Calculated properties

RPA@r²SCAN predicts that Ba2AuBi [Fm-3m] has a formation energy of -1.0 eV per atom.
r²SCAN+SOC gives tetragonal Hf₂GaBi₃ [No. 115] a volume of 24 Å³ per atom.
AM05 gives IrRh5Ni3 [P31m] a volume of 13 Å³ per atom.
GAM predicts that tetragonal ordered K₀.₅Li₀.₅GaS₂ [No. 82] has a formation energy of -0.9 eV per atom.
GGA-PBEsol gives MgY2Cd [P4mm] an elastic Debye temperature of 254.4 K.
GGA-PBEsol predicts that hexagonal Hf₂TiMnAl₃ [No. 183] (uniaxial strain ∥ [112̄0]: -2%) (remark: without LO-TO splitting) has a highest zone-center phonon frequency of 524 cm⁻¹.
PET-OMat-S (machine-learned potential) predicts that Ca2SnTe3 [P-3m1] has a shear modulus (Hill average) of 23.03 GPa, a Young's modulus (Hill average) of 57.32 GPa, an elastic constant C11 of 64.63 GPa, an elastic constant C12 of 18.74 GPa, an elastic constant C13 of 26.93 GPa and an elastic constant C33 of 62.09 GPa.
HSE gives orthorhombic Sc₃AlN [No. 65] a calculated band gap of 0.0 eV.